Computed values

Compound & Case & Functional & Remark & Energy relative to H on the surface [eV] \\
\hline
H at a subsurface interstitial site of FM Co(0001) & 5 H adatoms per cell (10.5 nm⁻²), the most weakly bound one moved to its preferred site between 2.15 and 4.3 Å deep while the rest remain adsorbed & BEEF-vdW on rescaled rev-vdW-DF2 geometries & the same calculation in rev-vdW-DF2 missed its lab check on pure metals & 0.58 \\